Computed values

According to DFT (r2SCAN), interstitial He at the antiphase boundary on (110) in InP (space group F-43m) (after sliding sideways from the ideal structure, charge 0) has a Bader charge on He at the most stable fault site of -0.07 e, a nearest-neighbour distance of He at the lowest-energy site in the fault of 2.568 angstrom, a Bader charge of He far from the fault of -0.07 e, a shortest bond length of He in the bulk-like region away from the fault of 2.594 angstrom and a ΔV_rel at a site remote from the fault plane of 3.8 Å^3.